Computed values

| Formula | Symmetry | System | Theory | Theoretical electronic band gap [eV] | experiment |
|---|---|---|---|---|---|
| (111) Cu3Ni surface | Pm-3m, #221 | 8.2 Å film | BLYP | 0.00 | bulk Cu0.75Ni0.25 (alloy, Fm-3m): band gap 0 eV (metallic, no gap) |
| KYF4 | - | (11-20) surface slab, about 8 Å thick (on the ordered crystal's own axes) | HSE06@PBE | 8.45 | - |
| (001) KF surface | Fm-3m, #225 | 21.2 Å film | HSE06 hybrid DFT | 6.73 | bulk KF (rock-salt, Fm-3m): band gap 11.0 eV (approximate) |
| Ga4AlSb5 | R3m | - | PW91 | 0.20 | Al0.2Ga0.8Sb (alloy, F-43m): band gap 0.94 eV (300 K, cast ingot, p-type 8.6e17 to 2.8e18 cm-3, optical) |